* low-cristobalite SiO$_{2}$(101) (single-silanol coverage: 4.9 nm⁻²), band of the bend of OH bonded to Si (one mode per cell) at the reacting site after the step O-H* + Ir(EtCp)(cod) → O-Ir(cod)* + EtCpH (cod = 1,5-cyclooctadiene), 1.6 nm² cell: DFT-PBEsol (remark: not checked against measurements; another conformer than in r2SCAN+rVV10; the product may have lower forms; rough, from few k-points) sum of the two in-plane components of the infrared intensity per cell 4.6 km/mol